First-principles data

Formula & Space group & Case & Functional & Remark & Result \\
\hline
Ag1 Cd2 In1 S4 & Cm & - & a fit to the RPA's screening (on r²SCAN's bands) & - & inverse range of the dielectric screening 1.22 Å⁻¹ \\
CuCdAlS3 & Cm & (51-2) surface & r²SCAN & - & surface energy per unit area 0.6 J/m² \\
MoAg8Ge7Si8P24 & Cm & - & r²SCAN & - & rigidity modulus 42 GPa; elastic modulus (E) 108 GPa \\
PrPdIn5 & P4/mmm & (001) surface & r²SCAN & - & surface energy per unit area 0.8 J/m² \\
Cu47 Mn1 Sn16 & Cm & - & r²SCAN & the magnetic order is undecided & magnetization M 0.1 μB/atom \\
Al72O71N24Se & Cm & - & r²SCAN & - & heat of formation -2.7 eV per atom \\
Ge1 O3 Sr1 & P21/c & - & r²SCAN+rVV10 & - & rigidity modulus 35 GPa; elastic modulus (E) 90 GPa \\
Ta6Nb & R-3 & (11-20) surface & r²SCAN+rVV10 & - & surface energy per unit area 3.1 J/m² \\
Mg1 O3 Zr1 & R-3 & - & HSE & - & computed band gap 6.2 eV \\
Bi3 Cu4 In1 O32 W8 (1-10) & P-1 & - & r²SCAN & may be polar & surface energy per unit area 0.6 J/m² \\
Cu1 Lu1 O2 & R-3m & - & HSE & - & computed band gap 3.9 eV \\
Bi8 O48 Si1 Sr16 Y7 & P-1 & - & r²SCANh & - & mean atomic volume 14 Å³ per atom \\